Task: estimate the GGA-PBEsol result for LiSn2As2 in R-3m.
Answer: density of states within about 0.2 eV of the Fermi level 0.302 states/eV per atom